compound  case  functional  remark  result
interstitial O at the (10 -9 -1 7)/(5 -11 6 7) asymmetric grain boundary (22°) of hcp Ru  number 100 of 136 candidate sites, most stable first, ranked by a machine-learned force field, solute areal density 0.84 nm⁻²  r2SCAN + Landauer transport  this method missed its lab check on pure metals' clean boundaries  solute-induced increase in specific grain boundary resistance 0.040 fΩ m²; areal resistance 0.702 fΩ m²; 1 − T̄ for electrons incident from the (10 -9 -1 7) grain (T̄ = mean transmission probability) 52.2 %; 1 − T̄ for electrons incident from the (5 -11 6 7) grain (T̄ = mean transmission probability) 53.3 %; areal Landauer conductance 0.7510 ×10¹⁵ S/m²
N interstitial at the Σ9 (221)[1-10] symmetric tilt GB of RuAl (CsCl structure)  areal solute density 1.25 atoms/nm²  PBEsol + Landauer transport  the same calculation in r2SCAN missed its lab check on pure metals' clean boundaries; may not be converged  solute-induced increase in specific grain boundary resistance 0.134 fΩ m²; areal resistance 0.953 fΩ m²; average reflection probability R 56.8 %; areal Landauer conductance 0.5955 ×10¹⁵ S/m²
CsCl-type NiAl Σ3 (112)[1-10] symmetric tilt boundary with Co replacing Al  areal solute density 1.24 atoms/nm²  r2SCAN + Landauer transport  this method missed its lab check on pure metals' clean boundaries; the functionals differ widely on the added resistance; what a magnetic solute adds depends strongly on the functional; may not be converged  solute-induced increase in specific grain boundary resistance 0.064 fΩ m²; areal resistance 0.355 fΩ m²; average reflection probability R 27.1 %; areal Landauer conductance 0.7637 ×10¹⁵ S/m²
C at the asymmetric 35.4° grain boundary (1 -4 1)/(-11 -4 5) (Σ27) in bcc Mo  lowest-energy solute arrangement identified, 3.17 per nm²  r2SCAN + Landauer transport  this method missed its lab check on pure metals' clean boundaries; the solute changed the boundary's structure  solute-induced increase in specific grain boundary resistance 0.112 fΩ m²; areal resistance 1.06 fΩ m²; 1 − T̄ for electrons incident from the (1 -4 1) grain (T̄ = mean transmission probability) 56.6 %; 1 − T̄ for electrons incident from the (-11 -4 5) grain (T̄ = mean transmission probability) 56.0 %; areal Landauer conductance 0.5328 ×10¹⁵ S/m²
C at the Σ3 (112)[1-10] symmetric tilt grain boundary in fcc Cu  interstitial, 3.19 solute atoms per nm²  r2SCAN + Landauer transport  this method missed its lab check on pure metals' clean boundaries; may not be converged  solute-induced increase in specific grain boundary resistance 0.291 fΩ m²; areal resistance 0.396 fΩ m²; average reflection probability R 30.8 %; areal Landauer conductance 0.7794 ×10¹⁵ S/m²
H in fcc Rh (at the Σ3 (112)[1-10] STGB)  interstitial solute, 2.83×10¹⁴ atoms/cm²  PBEsol + Landauer transport  the same calculation in r2SCAN missed its lab check on pure metals' clean boundaries; may not be converged  solute-induced increase in specific grain boundary resistance -0.010 fΩ m²; areal resistance 0.375 fΩ m²; average reflection probability R 46.3 %; areal Landauer conductance 1.234 ×10¹⁵ S/m²
Cl-decorated asymmetric Σ75 (3 -4 0)/(2 -11 10) GB (52.2°) in fcc Ir  lowest-energy solute arrangement identified, 3.61 per nm²  LAK + Landauer transport  the same calculation in r2SCAN missed its lab check on pure metals' clean boundaries; the solute changed the boundary's structure; a lower structure may exist  solute-induced increase in specific grain boundary resistance 0.184 fΩ m²; areal resistance 0.800 fΩ m²; 1 − T̄ for electrons incident from the (3 -4 0) grain (T̄ = mean transmission probability) 61.7 %; 1 − T̄ for electrons incident from the (2 -11 10) grain (T̄ = mean transmission probability) 61.1 %; areal Landauer conductance 0.7678 ×10¹⁵ S/m²
interstitial H at the Σ3 (112)[1-10] symmetric tilt grain boundary in fluorite CoSi2  areal solute density 2.89 atoms/nm²  LAK + Landauer transport  the same calculation in r2SCAN missed its lab check on pure metals' clean boundaries; the solute changed the boundary's structure; may not be converged  solute-induced increase in specific grain boundary resistance -0.68 fΩ m²; areal resistance 1.12 fΩ m²; average reflection probability R 47.5 %; areal Landauer conductance 0.4234 ×10¹⁵ S/m²